Computed values

Calculations on an Ag monovacancy (V(Ag)) in orthorhombic silver metasilicate (Ag2SiO3) (P212121, #19) (crystallographic site 4a located at 0.02, 0.09, 0.28) with r²SCAN with HSE06 band edges (remark: further charges may be stable) yield a transition level ε(0/-) measured from the VBM of 0.75 eV and a transition level ε(0/-) measured down from the CBM of 1.27 eV.
With r²SCAN with HSE06 band edges, we obtain for a Li-for-Mg substitution (Li(Mg)) in orthorhombic magnesium tin nitride (in equilibrium with the host's decomposition products) (remark: further charges may be stable) a defect formation energy at mid-gap of 2.06 eV.
With HSE, we obtain for the (10-11) surface plane of rhombohedral La2MgRuO6 (R-3, #148) (terminated by half a plane of Ru, with O beneath, from the bulk band edges) a VBM depth below vacuum of 4.4 eV.
Calculations on the (001) surface of ZnGeAsP (Cc) (ending in half a plane of AsP over ZnGe, from the bulk band edges) with r²SCAN yield a VBM depth below vacuum of 5.3 eV.